First-principles data

hybrid DFT (HSE06) gives a vacancy of As next to interstitial H in zinc-blende GaAs (space group F-43m) (charge +1, spin 1/2, about Cs symmetry, nucleus: As with 4 Ga at 2.45 Å, 6.22 Å from the atom with the most spin) (remark: this charge is never the stable one; the isotropic part lacks core polarization; in a test radical the isotropic part was over 25% off the all-electron value) an isotropic hyperfine coupling to arsenic-75 of 53.5 MHz and a ⁷⁵As dipolar hyperfine coupling A_dip (A∥ = A_iso + 2A_dip) of 5.40 MHz.